DFT results

| Formula | System | Functional | Remark | Isotropic hyperfine parameter a for ²⁷Al [MHz] | ²⁷Al dipolar hyperfine coupling b (A∥ = a_iso + 2b) [MHz] |
|---|---|---|---|---|---|
| AlN | Os-on-Al substitution, charge +2, spin 1/2, about Cs symmetry, nucleus: Al with 4 N at 1.85 to 1.97 Å, 3.15 Å from the atom with the most spin, mean of 2 alike | HSE06 | the isotropic part lacks core polarization | 12.8 | 2.20 |